{"compound": "chalcopyrite AlCuTe₂", "method": "TASK", "calculated difference between the minimum direct gap and the fundamental gap with the TASK functional [eV]": 0.04}
{"compound": "ramsdellite O₂Ti", "space_group": "Pnma", "method": "TASK", "calculated difference between the minimum direct gap and the fundamental gap with the TASK functional [eV]": 0.08}
{"compound": "magnesium zinc oxide MgZn₂O₃", "space_group": "Cmc2₁", "method": "TASK", "calculated difference between the minimum direct gap and the fundamental gap with the TASK functional [eV]": 0.00}
{"compound": "tin tantalum oxide SnTa₂O₆", "space_group": "P-31m", "method": "TASK", "calculated difference between the minimum direct gap and the fundamental gap with the TASK functional [eV]": 0.38}
{"compound": "hafnium titanium tin oxide HfTiSnO₆", "space_group": "P4₂nm", "method": "TASK", "calculated difference between the minimum direct gap and the fundamental gap with the TASK functional [eV]": 0.00}
{"compound": "ordered In₀.₅Al₀.₅S", "space_group": "I4/mcm", "method": "TASK", "calculated difference between the minimum direct gap and the fundamental gap with the TASK functional [eV]": 0.29}
{"compound": "GeSiSe4", "space_group": "I-4", "method": "TASK", "calculated difference between the minimum direct gap and the fundamental gap with the TASK functional [eV]": 0.28}
{"compound": "Sb₃Se₆Y", "space_group": "P2₁/m", "method": "TASK", "calculated difference between the minimum direct gap and the fundamental gap with the TASK functional [eV]": 0.00}
{"compound": "AgAsGa₂S₂", "space_group": "I-4m2", "method": "TASK", "calculated difference between the minimum direct gap and the fundamental gap with the TASK functional [eV]": 0.00}
{"compound": "Ca₃GeMgN₄", "space_group": "Pnna", "method": "TASK", "calculated difference between the minimum direct gap and the fundamental gap with the TASK functional [eV]": 0.00}
{"compound": "Al₄AsGaSb₄", "space_group": "I-4", "method": "TASK", "calculated difference between the minimum direct gap and the fundamental gap with the TASK functional [eV]": 0.47}
{"compound": "černýite (CdCu₂S₄Sn)", "method": "TASK", "calculated difference between the minimum direct gap and the fundamental gap with the TASK functional [eV]": 0.00}
{"compound": "Ba2Ti2GeO8", "space_group": "Cmm2", "method": "TASK", "calculated difference between the minimum direct gap and the fundamental gap with the TASK functional [eV]": 0.00}
{"compound": "half-Heusler GeNiZr", "method": "TASK", "calculated difference between the minimum direct gap and the fundamental gap with the TASK functional [eV]": 0.65}
{"compound": "ordered Hf₀.₅Ti₀.₅S₃", "space_group": "P-1", "method": "TASK", "calculated difference between the minimum direct gap and the fundamental gap with the TASK functional [eV]": 0.04}
{"compound": "AsGaInLiS₂", "space_group": "Imm2", "method": "TASK", "calculated difference between the minimum direct gap and the fundamental gap with the TASK functional [eV]": 0.00}